Ta2W3CN4 (P-6m2) / PET-OMat-S (machine-learned potential) / E_f -0.47 eV atom⁻¹